Computed values

amorphous indium-gallium oxide (1:5 In:Ga), Ga atom (bonded to 4 O; 3.69 Å from the defect) at interstitial H (charge +1; as a hydroxyl; nearest metals Ga at 2.4 Å, Ga at 2.5 Å, In at 2.5 Å, Ga at 2.7 Å and Ga at 3.3 Å) | HSE06 on r2SCAN geometries (remark: such values missed their lab check; a learned potential made the glass) | ⁷¹Ga NMR quadrupolar coupling parameter C_Q: 11.9 MHz
amorphous indium-gallium oxide (1:2 In:Ga), Ga atom (bonded to 5 O; 3.09 Å from the defect) at an O vacancy holding one H (charge -1; as H on metal; the missing O was bonded to 3 Ga; nearest metals Ga at 2.0 Å, Ga at 2.0 Å, Ga at 2.6 Å, In at 3.2 Å and Ga at 3.3 Å) | DFT-r2SCAN (remark: such values missed their lab check; a learned potential made the glass; metals trap two of the electrons, and in HSE06 such forms are almost never as stable as charge +1) | ⁷¹Ga NMR quadrupolar coupling parameter C_Q: 15.7 MHz | quadrupolar asymmetry: 0.31
amorphous Ga-Zn oxide (Ga:Zn = 1:1), Ga atom (bonded to 5 O; 2.45 Å from the defect) at an O vacancy holding two H (charge +2; as one H on metal and a hydroxyl; the missing O was bonded to 2 Ga and 1 Zn; nearest metals Ga at 1.7 Å, Ga at 1.9 Å, Zn at 2.3 Å, Zn at 2.7 Å and Ga at 3.4 Å) | DFT-r2SCAN (remark: such values missed their lab check; a learned potential made the glass) | ⁷¹Ga NMR quadrupolar coupling parameter C_Q: -19.2 MHz | quadrupolar asymmetry: 0.77
amorphous In-Ga-Zn oxide (In:Ga:Zn = 1:4:1), Ga atom (bonded to 4 O; 3.78 Å from the defect) at interstitial H (charge +1; as a hydroxyl; nearest metals Zn at 2.4 Å, Ga at 2.6 Å, In at 2.7 Å, Ga at 2.9 Å and Ga at 3.3 Å) | LAK on r2SCAN geometries (remark: such values missed their lab check; a learned potential made the glass) | ⁷¹Ga NMR quadrupolar coupling parameter C_Q: 22.4 MHz
amorphous gallium-zinc oxide (2:1 Ga:Zn), Ga atom (bonded to 4 O; to 5 O without the defect; 2.15 Å from the defect) at interstitial H (charge -1; as a hydroxyl; nearest metals Ga at 2.2 Å, Ga at 2.2 Å, Zn at 2.4 Å, Ga at 2.9 Å and Ga at 3.1 Å) | HSE06 on r2SCAN geometries (remark: such values missed their lab check; a learned potential made the glass; metals trap two of the electrons) | ⁷¹Ga NMR quadrupolar coupling parameter C_Q: -10.4 MHz
amorphous Ga-Zn oxide (Ga:Zn = 5:1), Ga atom (with a share of the trapped electrons; neighbours O at 1.87, 1.89 and 1.94 Å; nearest metal Ga at 2.40 Å; 1.61 Å from the defect) at an O vacancy (charge 0; the missing O was bonded to 2 Ga and 1 Zn; nearest metals Ga at 1.6 Å, Ga at 1.7 Å, Zn at 2.6 Å, Ga at 3.0 Å and Ga at 3.3 Å) | HSE06 on r2SCAN geometries (remark: such values missed their lab check; a learned potential made the glass) | ⁷¹Ga NMR quadrupolar coupling parameter C_Q: -20.7 MHz | quadrupolar asymmetry: 0.73
amorphous Ga2O3, Ga atom (bonded to 4 O at 1.83 to 1.90 Å), defect-free, quenched sample 8 | HSE06 on r2SCAN geometries (remark: such values missed their lab check; a learned potential made the glass) | ⁷¹Ga NMR quadrupolar coupling parameter C_Q: 12.9 MHz
non-crystalline InGaZnO4 formed by cooling at 270 kelvin per picosecond, Ga atom (bonded to 5 O; 3.39 Å from the defect) at two interstitial H from a split H2 (charge 0; as one H on metal and a hydroxyl; the metals nearest to either H are Zn at 1.7 Å, In at 2.1 Å, Zn at 2.5 Å, Zn at 2.5 Å and In at 2.7 Å) | LAK on r2SCAN geometries (remark: such values missed their lab check; a learned potential made the glass) | ⁷¹Ga NMR quadrupolar coupling parameter C_Q: -25.1 MHz
amorphous In-Ga-Zn oxide (In:Ga:Zn = 2:3:1), Ga atom (bonded to 4 O; 3.54 Å from the defect) at an O vacancy holding one H (charge -1; as H on metal; the missing O was bonded to 1 In, 2 Ga and 1 Zn; nearest metals In at 1.6 Å, Ga at 2.0 Å, Ga at 2.1 Å, Zn at 2.7 Å and Ga at 3.5 Å) | DFT-r2SCAN (remark: such values missed their lab check; a learned potential made the glass; it may ionize in a larger cell; metals trap two of the electrons, and in HSE06 such forms are almost never as stable as charge +1; the sign means little, as η is near 1) | ⁷¹Ga NMR quadrupolar coupling parameter C_Q: -9.2 MHz | quadrupolar asymmetry: 0.99
amorphous InGaZnO_x (In/Ga/Zn molar ratio 1/2/1), Ga atom (bonded to 4 O; 3.00 Å from the defect) at an O vacancy holding one H (charge -1; as H on metal; the missing O was bonded to 1 In, 1 Ga and 1 Zn; nearest metals Zn at 1.7 Å, Ga at 1.9 Å, In at 2.6 Å, Ga at 3.0 Å and Ga at 3.4 Å) | LAK on r2SCAN geometries (remark: such values missed their lab check; a learned potential made the glass; it may ionize in a larger cell; metals trap two of the electrons, and in HSE06 such forms are almost never as stable as charge +1) | ⁷¹Ga NMR quadrupolar coupling parameter C_Q: -19.0 MHz